Simulation summary

[r2SCAN with semicore states] amorphous InGaZnO4, Zn atom (bonded to 4 O at 1.92 to 2.03 Å), defect-free, quenched sample 5 (remark: such values missed their lab check; a learned potential made the glass): quadrupole coupling C_Q of ⁶⁷Zn = 14.2 MHz
[HSE06 on r2SCAN geometries] amorphous In-Ga-Zn oxide (In:Ga:Zn = 1:3:2), Zn atom (bonded to 4 O; to 5 O without the defect; 2.53 Å from the defect) at an O vacancy (charge +2; the missing O was bonded to 2 In, 1 Ga and 1 Zn; nearest metals In at 2.1 Å, Ga at 2.2 Å, Zn at 2.5 Å, Zn at 3.6 Å and In at 3.6 Å) (remark: such values missed their lab check; a learned potential made the glass): quadrupole coupling C_Q of ⁶⁷Zn = 17.8 MHz
[r²SCAN] amorphous Ga-Zn mixed oxide with a molar Ga-to-Zn ratio of 5:1, Zn atom (with a share of the trapped electrons; neighbours O at 2.03, 2.03 and 2.04 Å; nearest metal Ga at 2.40 Å; 2.83 Å from the defect) at interstitial H (charge -1; as a hydroxyl; nearest metals Ga at 2.4 Å, Ga at 2.6 Å, Ga at 2.6 Å, Ga at 2.8 Å and Zn at 2.8 Å) (remark: such values missed their lab check; a learned potential made the glass; it may ionize in a larger cell; metals trap two of the electrons, and in HSE06 such forms are almost never as stable as charge +1; includes a lasting rearrangement of the glass): quadrupole coupling C_Q of ⁶⁷Zn = 17.5 MHz, field-gradient asymmetry η = 0.68
[r²SCAN] amorphous In-Ga-Zn-O (In:Ga:Zn = 1:1:4), Zn atom (bonded to 4 O; 2.47 Å from the defect) at interstitial H (charge -1; as a hydroxyl; nearest metals Zn at 2.5 Å, In at 2.5 Å, Zn at 2.6 Å, Zn at 2.6 Å and In at 2.7 Å) (remark: such values missed their lab check; a learned potential made the glass; it may ionize in a larger cell; metals trap two of the electrons, and in HSE06 such forms are almost never as stable as charge +1; includes a lasting rearrangement of the glass): quadrupole coupling C_Q of ⁶⁷Zn = 36.7 MHz, field-gradient asymmetry η = 0.26
[LAK on r2SCAN geometries] amorphous In-Ga-Zn-O (In:Ga:Zn = 4:2:3), Zn atom (bonded to 4 O at 1.89 to 2.19 Å), melt-quench model no. 1, without defects (remark: such values missed their lab check; a learned potential made the glass): quadrupole coupling C_Q of ⁶⁷Zn = -26.6 MHz
[r²SCAN] amorphous In-Zn mixed oxide with a molar In-to-Zn ratio of 1:3, Zn atom (neighbours O at 1.97, 1.99, 2.00 and 2.05 Å; nearest metal Zn at 2.96 Å; 3.71 Å from the defect) at an O vacancy (charge +2; the missing O was bonded to 3 In and 1 Zn; nearest metals Zn at 1.7 Å, In at 2.6 Å, In at 2.7 Å, In at 2.8 Å and Zn at 3.2 Å) (remark: such values missed their lab check; a learned potential made the glass; includes a lasting rearrangement of the glass): quadrupole coupling C_Q of ⁶⁷Zn = -18.2 MHz, field-gradient asymmetry η = 0.76
[HSE06 on r2SCAN geometries] amorphous In-Zn mixed oxide with a molar In-to-Zn ratio of 1:5, Zn atom (bonded to 4 O at 1.93 to 2.10 Å), melt-quench model no. 2, without defects (remark: such values missed their lab check; a learned potential made the glass; the sign means little, as η is near 1): quadrupole coupling C_Q of ⁶⁷Zn = -17.1 MHz
[LAK on r2SCAN geometries] amorphous In-Ga-Zn-O (In:Ga:Zn = 1:1:2), Zn atom (bonded to 4 O at 1.88 to 2.14 Å), melt-quench model no. 2, without defects (remark: such values missed their lab check; a learned potential made the glass; the sign means little, as η is near 1): quadrupole coupling C_Q of ⁶⁷Zn = 25.4 MHz
[LAK on r2SCAN geometries] amorphous In-Ga-Zn oxide (In:Ga:Zn = 5:1:3), Zn atom (bonded to 4 O at 1.91 to 2.08 Å), defect-free, quenched sample 1 (remark: such values missed their lab check; a learned potential made the glass): quadrupole coupling C_Q of ⁶⁷Zn = 11.6 MHz
[LAK on r2SCAN geometries] amorphous In-Ga-Zn-O (In:Ga:Zn = 1:3:6), Zn atom (bonded to 4 O at 1.94 to 2.09 Å), melt-quench model no. 3, without defects (remark: such values missed their lab check; a learned potential made the glass): quadrupole coupling C_Q of ⁶⁷Zn = 13.5 MHz
[LAK on r2SCAN geometries] amorphous In-Ga-Zn-O (In:Ga:Zn = 2:3:1), Zn atom (bonded to 4 O; 3.99 Å from the defect) at interstitial H (charge +1; as a hydroxyl; nearest metals In at 2.7 Å, In at 2.8 Å, In at 2.9 Å, In at 2.9 Å and In at 3.0 Å) (remark: such values missed their lab check; a learned potential made the glass): quadrupole coupling C_Q of ⁶⁷Zn = 29.7 MHz
[LAK on r2SCAN geometries] amorphous In-Ga-Zn oxide (In:Ga:Zn = 10:1:1), Zn atom (bonded to 4 O; 3.19 Å from the defect) at interstitial H (charge -1; as H on metal; nearest metals Zn at 1.8 Å, In at 2.0 Å, In at 2.1 Å, Zn at 3.2 Å and In at 3.3 Å) (remark: such values missed their lab check; a learned potential made the glass; usually not the lowest form at this charge): quadrupole coupling C_Q of ⁶⁷Zn = -6.7 MHz
[HSE06 on r2SCAN geometries] amorphous In-Ga-Zn-O (In:Ga:Zn = 2:1:3), Zn atom (bonded to 4 O at 1.90 to 2.11 Å), melt-quench model no. 1, without defects (remark: such values missed their lab check; a learned potential made the glass): quadrupole coupling C_Q of ⁶⁷Zn = 25.3 MHz
[r²SCAN] amorphous In-Zn mixed oxide with a molar In-to-Zn ratio of 2:1, Zn atom (bonded to 4 O and 1 H; to 5 O without the defect; 1.74 Å from the defect) at interstitial H (charge -1; as H on metal; nearest metals Zn at 1.6 Å, Zn at 1.7 Å, In at 3.0 Å, Zn at 3.3 Å and In at 3.4 Å) (remark: such values missed their lab check; a learned potential made the glass; usually not the lowest form at this charge): quadrupole coupling C_Q of ⁶⁷Zn = 12.5 MHz, field-gradient asymmetry η = 0.24
[HSE06 on r2SCAN geometries] amorphous In-Ga-Zn-O (In:Ga:Zn = 3:1:2), Zn atom (bonded to 4 O; 3.38 Å from the defect) at an O vacancy holding two H (charge +2; as one H on metal and a hydroxyl; the missing O was bonded to 2 In and 1 Ga; nearest metals In at 2.1 Å, In at 2.4 Å, Ga at 2.4 Å, Ga at 3.2 Å and Zn at 3.5 Å) (remark: such values missed their lab check; a learned potential made the glass; the sign means little, as η is near 1): quadrupole coupling C_Q of ⁶⁷Zn = -39.8 MHz